Calculated properties

At the LAK on r²SCAN geometries level, an In atom (bonded to 5 O at 2.02 to 2.23 Å) in a-InGaZnO₄ (cooling rate 270 K/ps) (non-defective cell, melt-quench realization 6) (remark: such values missed their lab check, which had only other elements; a learned potential made the glass) shows a ¹¹⁵In NMR quadrupolar coupling parameter C_Q of -281 MHz.